Computed values

compound & case & theory & remark & result \\
\hline
interstitial F at the coincidence interface of B20 CoSi(001) with Ta-terminated WC-type TaN(0001) & one solute atom per 1.54 nm², matched at 8:21 surface cells, rotated by 0°, TaN strained by -0.5% and -1.5% & r2SCAN & not checked against measurements; an idealized interface, with no sites tried inside the TaN; may not be fully relaxed; the host has moments that may be an artifact; the interface was relaxed in a higher electronic state & segregation energy from an interstitial site in bulk CoSi (negative if bound) (most stable site) -4.18 eV \\
interstitial O at the coincidence interface of B20 CoSi(001) with N-terminated TiN(111) & most stable interstitial site, one solute atom per 1.15 nm², matched at 6:15 surface cells, rotated by 0°, TiN strained by 1.5% and -2.4% & r2SCAN & not checked against measurements; an idealized interface, with no sites tried inside the TiN; may not be fully relaxed; the host has moments that may be an artifact; the interface was relaxed in a higher electronic state & segregation energy from an interstitial site in bulk CoSi (negative if bound) -3.32 eV \\